* sphalerite-type CdTe, cadmium–tellurium divacancy, charge 0, atom: Te with 3 Cd at 2.77 to 2.79 Å, 2.5 Å from the defect: r2SCAN ΔSCF (remark: such values missed their lab check, which had only other elements) ΔBE(Te 3d) vs. defect-free bulk -0.51 eV, Te 3d initial-state CLS vs. defect-free bulk -0.54 eV, final-state contribution to the Te 3d core-level shift relative to the perfect crystal 0.03 eV